The etch step HF(g) → F (on 1 Hf) + H (on 1 O) (HF splitting its H-F bond, starting over Hf and O) on aminated monoclinic HfO2(001), with 3.8 bridging NH2 and 3.8 bridging OH per nm² (1.06 nm² cell) was studied in r²SCAN+rVV10 (remark: not checked against measurements; the surface is metastable, as it has a lower form), where its ΔE from the separated reactants to the product equals -1.34 eV and its E(lowest product found) − E(separated reactants) for the same dissociation (product bonding may differ from the equation) equals -1.52 eV.
Si2H6(ads) → 2 SiH3(ads) on Rh(111) with 4.0 preadsorbed Cl atoms per nm² (1.01 nm² surface supercell) was studied in optB88-vdW//rev-vdW-DF2 (remark: the same calculation in rev-vdW-DF2 missed its lab check on clean surfaces' barriers; it may split as it lands; the path may rise further; only an estimate, as no saddle converged; further bonds break past the saddle), where its forward activation barrier from the adsorbed reactant equals 0.04 eV.
The H–Mg complex (H_{i}–Mg_{Zn}) in wurtzite zinc(II) oxide [No. 186] (charge +1, Cs symmetry, local vibrational mode: the 6th highest of 7 found about its light atoms, in a phonon gap) was studied in r²SCAN (remark: its lab check passed, but had no case like this), where its harmonic isotopic frequency shift on replacing ²⁴Mg with ²⁶Mg at the defect's Mg site equals -4.6 cm^-1.
Within HSE, N on O's site in amorphous Ga-Zn oxide (Ga:Zn = 1:1) (at an O site originally bonded to Ga at 1.88 Å, Ga at 1.88 Å, Ga at 1.97 Å, Fermi level at the conduction band minimum, against ½N2 and ½O2) (remark: a learned potential made the glass; not checked against measurements, and a related check on crystals missed; a single hole may be bound too weakly; one site in one model) is found to have a formation energy in charge state 0 of 4.37 eV.
Within ωB97M-V/SMD//B3LYP-D4, the aqueous-phase peroxyacetic acid oxidation of the Ge-H bond in a GeH(SiH3)(OH)-H cluster representing SiGe (etchant conc. 1 M, single-step oxidation, 3 added explicit H₂O) (remark: this method missed its lab check; B3LYP-D4 and ωB97M-V disagree, so the saddle may be misplaced; probably too high, as this functional overestimates saddles with a long O-O bond; ωB97M-V's barriers for Ge and SiGe are far above those from measured etch rates) is found to have a ΔE‡_elec(gas) contribution to ΔG‡ (25 °C) of 71.0 kJ mol⁻¹, an implicit solvation contribution to the free energy barrier at 25 °C of 8.6 kJ mol⁻¹, a ZPE contribution to ΔG‡ at 25 °C of -3.3 kJ mol⁻¹, a thermal contribution to the activation enthalpy (excluding zero-point energy) at 25 °C of 1.8 kJ mol⁻¹ and a −TΔS‡ at 25 °C of 46.0 kJ mol⁻¹.
H randomly substituted for N in hexagonal tantalum mononitride (TaN) [No. 187] (mean over directions with stationary atoms, defect-to-lattice-site ratio 5.9:100, or 12% of the nitrogen positions) was studied in LDA + Kubo-Greenwood on PBEsol geometries (remark: not checked against measurements; over 15% unsure, as the sampled cells differ; unreliable and perhaps mostly an artifact, as the method gives even the perfect crystal a sizable resistivity; the host has few or slow carriers, so it may be off severalfold), where its ρ_0 equals 620 μΩ cm and its specific residual resistivity of the defects ρ_0/c equals 110 μΩ cm per % of sites.
Within GGA-PBEsol, interstitial F at the prismatic ⟨a⟩ edge dislocation in Ti [P63/mmc] (Burgers vector 1/3⟨11-20⟩, line along [0001], glide plane (1-100), one defect per 9.2 Å of line) is found to have a shortest interatomic distance to F at the core of 2.14 Å, a Löwdin charge on F at the dislocation core of -0.40 e, a distance r from the core center, most stable site of 4.3 Å and an excess Voronoi volume of its most stable site in the clean dislocation core of 4.2 %.
The reaction N2(g) → N2* (addition to dangling bonds; one N atom bonds to each site) at an atom of a step's edge and the lower terrace's nearest (bare Si and bare C) on otherwise H-covered 4H-SiC(000-1) with bilayer steps (2.62 nm² cell) was studied in r²SCAN+rVV10 (remark: this method missed its lab check on barriers; a barrierless path may exist), where its energy barrier measured from the adsorbed state equals 0.29 eV, its transition state energy with respect to the isolated reactants equals -0.01 eV, its reverse activation energy equals 0.65 eV and its overall kinetic barrier (largest cumulative energy climb between any state and a later one) equals 0.29 eV.
the dissociative attachment process e + CF2ClCF2Cl → CF2Cl + CF2Cl⁻ in the gas phase (parent molecule: 1,2-dichlorotetrafluoroethane) was studied in B2GP-PLYP-D3(BJ)//ωB97X-D3(BJ) (remark: not checked against measurements), where its thermochemical threshold E_th(0 K) equals 1.71 eV.
Within ωB97X-D3(BJ), gaseous CrF2⁺ (quartet, cation of: chromium difluoride) is found to have a Cr–F distance (center to ligand) of 1.673 Å and a F–Cr–F angle of 133 °.
Within PBE0-D3(BJ)/SMD//B3LYP-D4, Si-N bond breaking in silicon nitride (modeled by the cluster Si(NH2)3-NHSiH3) by an aqueous F⁻/NH4⁺ etchant (associative route in 1 M pre-associated etchant with 3 extra explicit solvent waters) (remark: this method missed its lab check; probably overstates the barrier, as another protonated group would leave first; ωB97M-V's Si-N barriers are far below those from measured etch rates) is found to have a Gibbs free energy barrier at 25 °C (largest rise from the reactants or any preceding minimum, including off-path minima) of 51.6 kJ mol⁻¹ and a log10(k_Eyring/s⁻¹) per bond at 25 °C with 1 mol/L pre-associated etchant of 3.7.
N on P's site in zinc-blende GaP [F-43m] (charge 0, Td symmetry, local vibrational mode: the only one, 3-fold degenerate) was studied in r²SCAN, where its fraction of the mode's kinetic energy localized on the defect's N atom equals 0.91.
Within PBE0-D3(BJ)//ωB97X-D3(BJ), the OH⁺ + SnH(OH)2 + 2e⁻ fragmentation channel of gas-phase SnH(OH)3 under electron impact (remark: not checked against measurements) is found to have a thermochemical threshold E_th(0 K) of 16.70 eV.
Ca-substituted polar orthorhombic ZrO2 with Ca on 3.12% of cation sites and 1.56% of the O sites vacant to compensate it ((111) film, 0% epitaxial strain, one Zr31CaO63 SQS supercell) was studied in r²SCAN+rVV10 (remark: not checked against measurements), where its mean static dielectric constant at fixed strain equals 25.1, its low-frequency dielectric constant along the growth direction at constant strain equals 25.6, its average ion-clamped dielectric constant ε_∞ equals 4.99, its κ along the long axis a (static, fixed strain) equals 21.3, its ε_22^S (static) equals 26.3 and its clamped static relative permittivity along the polar axis c equals 27.7.
Within r²SCAN, an SnS-type monolayer of SnSe (at +2% strain along the armchair axis with the other axis held, in a form with the polar displacement turned along the zigzag axis, on the polar form's lattice) (remark: not checked against measurements) is found to have a relative energy (polar phase set to zero) of 199.25 meV per 4-atom cell.
Within TASK on r²SCAN geometries, InGaZnO4 (R3m) with Nb on 25% of the Zn sites (3.1×10²¹ cm⁻³) (crystal with Ga and Zn in separate layers, periodic array of neutral dopants, at the undoped r2SCAN lattice, no spin-orbit coupling) (remark: the same calculation in HSE06 missed its lab check) is found to have a BM shift (undoped host, RBA, same electron density n) of 1.906 eV, an electron optical mass (pristine host, rigid-band model, same carrier concentration) of 0.655 mₑ and a bare plasma frequency ω_p of the pristine host under rigid-band n-type doping to the same carrier density of 2.54 eV.
Within ωB97X-D3(BJ), gaseous YF⁻ (doublet, anion of: yttrium monofluoride) (remark: more diffuse functions might bind the anion more) is found to have a Hirshfeld charge on Y of -0.61 e, a Hirshfeld charge on F of -0.39 e, a Hirshfeld ρ_s(Y) of 1.00 and a Hirshfeld ρ_s(F) of 0.00.
gaseous Mo(C4H6)(CO)4 (name: (butadiene)tetracarbonylmolybdenum) was studied in ωB97M-V//ωB97X-D3(BJ), where its Mo 4d character of the orbital vacated on vertical ionization equals 65 %, its O 2p character of the orbital vacated on vertical ionization equals 16 %, its C 2p character of the orbital vacated on vertical ionization equals 14 % and its rms radius of the hole orbital for vertical ionization equals 1.8 Å.
the Al(C2H5)2I* fragmentation step giving Al(C2H5)I* + C2H5* on an Al3Sc(111) slab with an Al/Sc mixed termination was studied in rev-vdW-DF2 (remark: this method puts whole depositions too far uphill; an adsorbate has partly split), where its reaction energy with each species adsorbed separately equals 0.08 eV.
Within r²SCAN, a single H atom inserted into amorphous TaN (in one cell, at the most stable site, with nearby atoms Ta 1.86, Ta 1.92, N 2.23 Å away) (remark: a learned potential made the glass) is found to have a vibrational frequency ν_min of H (lowest of 3 modes, fixed host) of 846 cm^-1, a H vibrational frequency (host atoms fixed, middle of three modes) of 1285 cm^-1 and a highest of the three local vibrational mode (LVM) frequencies of H in the frozen host of 1554 cm^-1.
Within transition-state theory on ωB97M-V//r²SCAN+rVV10, the reaction O-H* + Ru(tmm)(CO)3 → O-Ru(CO)3(tmm·H)* (Ru(tmm)(CO)3 = tricarbonyl(trimethylenemethane)ruthenium) at a full inhibitor layer of CF3COOH (bound by CF3COOH + OH* → C2O2F3* + H2O; 3.4 per nm²), less one molecule per cell, on non-crystalline SiO2 with 4.1 surface OH groups per square nanometer (supercell area 1.45 nm², p_gas = 10 Pa) (remark: not checked against measurements; from a constrained structure, not a true saddle; one patch of a glass that a learned potential made; the product can fall back, so it assumes a further step that takes 1 s; the slab has a lower form; with estimated vibrations) is found to have a log10 of net reaction events per site per second at 150 °C, disregarding competing reactions of -10.8, a log10 of net reaction events per site per second at 250 °C, disregarding competing reactions of -11.4 and a log10 of net reaction events per site per second at 350 °C, disregarding competing reactions of -11.9.
An In atom (bonded to 6 O; 3.95 Å from the defect) at an O vacancy holding one H (charge -1; as H on metal; the missing O was bonded to 2 In, 1 Ga and 1 Zn; nearest metals In at 1.8 Å, In at 1.9 Å, In at 2.7 Å, In at 3.3 Å and Ga at 3.6 Å) in amorphous In-Ga-Zn oxide (In:Ga:Zn = 5:1:3) was studied in HSE06 on r²SCAN geometries (remark: such values missed their lab check, which had only other elements; a learned potential made the glass; it may ionize in a larger cell; metals trap two of the electrons, and in HSE06 such forms are almost never as stable as charge +1), where its ¹¹⁵In nuclear quadrupole coupling constant (C_Q) equals -243 MHz.
Within scalar-relativistic LDA, the indium–tellurium neutral-atom pair in isolation (lowest-energy state found, zero impact parameter, as a function of c.m. collision energy) (remark: not checked against measurements) is found to have a minimum approach distance at an energy of 1 eV of 1.966 Å, a minimum approach distance at an energy of 3 eV of 1.890 Å, a minimum approach distance at an energy of 10 eV of 1.727 Å, a minimum approach distance at an energy of 30 eV of 1.507 Å, a minimum approach distance at an energy of 100 eV of 1.234 Å and a minimum approach distance at an energy of 300 eV of 0.992 Å.
Within HSE, vanadium replacing Si in beta-trisilicon tetranitride [No. 176] (M_tot = 2 μ_B at q = -1, M_tot = 3 μ_B at q = -2) is found to have an ε(-/2-) − E_v of 5.08 eV and an E_c − ε(-/2-) of 0.68 eV.